First-principles data

* InAl2PAs2 (I-4m2), -0.75% biaxial strain in the (001) plane: r2SCAN electron effective mass 0.34 m0
* cubic perovskite CsHgF3: optB88-vdW electron effective mass 0.33 m0